Within mBEEF, tungsten molybdenum carbide (WMo2C3) in #38 is found to have a computed band gap of 0.00 eV.

Within r2SCAN+rVV10, titanium zirconium silicide (TiZr2Si2) in #127 (constrained to the TiTa2Si2 lattice) is found to have a computed band gap of 0.00 eV.

intermetallic AuMgCu2 in #123 was studied in HISS, where its computed band gap equals 0.00 eV.

Cd2Zn3S2Te3 in #160 (under 0.5 GPa) was studied in DD-r2SCANH, where its computed band gap equals 1.24 eV.